Computed values

Ba2PdZn4Ge3 [C222], Cu substituting for Zn (site 3 of 3), 1 in 12 by DFT-r2SCAN -> a-axis lattice constant 6.307 Å, lattice parameter b 6.346 Å, unit cell dimension c 10.58 Å, mean distance between the dopant and its 5 nearest neighbours 2.520 Å, lattice volume change on a per-atom basis -0.495 %
CrMo₈(110) surface [I4/mmm], 13.1 Å slab by MS1 -> near-Fermi-level density of states (DOS, window half-width ≈ 0.2 eV) 0.728 states/eV per atom
Ba₂CuGe₃ [Fmmm], neutral V_Ge (site 1 of 2), 24-atom simulation cell by DFT (LDA) -> near-Fermi-level density of states (DOS, window half-width ≈ 0.4 eV) 0.458 states/eV per atom
GaLa₆Sn₂(101̄0) surface [P6̄2m], 14.1 Å slab by DFT-PBEsol -> surface formation energy 0.99 J/m²
GeSi₁₃ [R3], neutral Cuᵢ, 28-atom simulation cell by DFT-HSE06 -> computed largest spacing between adjacent energy levels near the Fermi level 0.894 eV, computed energy separation between the highest filled and lowest empty states 0.000 eV
Sr2GeO4 [Fddd], (010) surface, 13.0 Å film by HISS -> computed direct band gap 4.945 eV
CaGe₂LaPd₄(112̄0) surface [P6̄m2], 10.9 Å slab by DFT-PBEsol -> surface formation energy 1.18 J/m²
MgZn7SSe7 [Cm], neutral S interstitial, 32-atom cell by HLE17 -> computed largest spacing between adjacent energy levels near the Fermi level 2.123 eV, computed energy separation between the highest filled and lowest empty states 2.123 eV
B20 nickel monosilicide, Be_Ni, site fraction 1/16 by r2SCAN+rVV10 -> near-Fermi-level density of states (DOS, window half-width ≈ 0.4 eV) 0.362 states/eV per atom
Zr5Ti4Ir4 [I4/m], (110) surface, 7.5 Å film by DFT-r2SCAN -> surface formation energy 2.23 J/m²
K2MgH4 [I4/mmm], (001) surface, 6.7 Å film by LAK -> valence band maximum below the vacuum level 3.85 eV
RhScSi₃(100) surface [Cmmm], 7.8 Å slab by PET-OMAD-S (machine-learned potential) -> surface formation energy 1.54 J/m²
Ga7AlN6P2 [Pm], neutral Al-on-Ga antisite (site 5 of 5), 32-atom cell, from the pure elements by DFT-PBEsol -> E_f -1.32 eV
BaBi₂Sr₂ [P3̄m1] by DFT-PBEsol -> transverse elastic wave velocity in the polycrystal 1.479 km/s, Debye temperature from elastic constants 142.4 K
Ag₂Ba₂Se₅Th(100) surface [C2/m], 6.3 Å slab by PET-MAD-S 1.6 (machine-learned potential) -> surface formation energy 0.58 J/m²
PtSi₄Ti₃ [Pm], Ta_Ti (site 3 of 3), site fraction 1/12 by optB88-vdW (remark: doubtful: it includes the strain energy of another functional's geometry) -> energy of substitution 0.79 eV